First-principles data

* Pt2Sn5 (R-3m): r2SCAN meta-GGA ΔH_f -0.31 eV per atom
* trigonal Cs₂PtF₆ (P3̄m1): r2SCAN meta-GGA V_zz(Cs) 2.13 ×10²¹ V/m², cesium electric field gradient (EFG) asymmetry parameter 0.00, abs(C_Q) for Cs 0.177 MHz, highest pure quadrupole resonance frequency of cesium 0.038 MHz, V_zz(F) 21.4 ×10²¹ V/m², fluorine electric field gradient (EFG) asymmetry parameter 0.04
* LaPt2Al2 (I4/mmm): r2SCAN meta-GGA DOS at the Fermi level 0.62 per eV per atom
* monoclinic TiGe₂O₆ (C2/c): r2SCAN shifted to the HSE06 gap refractive index n in the crystallographic c direction at λ = 589 nm 1.85, refractive index along the b axis at 589 nm 1.89, index of refraction for 589 nm light polarized perpendicular to the bc-plane 1.96
* Na4NiPoO6 (P-1): r2SCAN+U θ_CW 17 K
* tetragonal ScRuSn (I4/mmm): r2SCAN meta-GGA modulus of rigidity 44.8 GPa, tensile modulus 116 GPa, Poisson's ratio (μ) 0.29, D_calc 7.20 g cm⁻³, K 92.7 GPa, universal elastic anisotropy index 2.2
* monoclinic LaAu₁₁Al (C2/m): r2SCAN meta-GGA Al 3p orbital occupancy per atom 2.5, centroid of the occupied Al 3p PDOS (E_F = 0) -4.47 eV
* monoclinic La₂RuGa₂ (C2/m): r2SCAN meta-GGA ε_1 at 633 nm 0.50, imaginary part of the relative permittivity at 633 nm 22